PBEsol run on Sc8TeS3 [I4mm] (remark: doubtful: the cell and its end members may not have kept one structure) finished: alloy formation enthalpy from the P4/nmm parent compounds Sc2S and Sc2Te = 93.58 meV atom⁻¹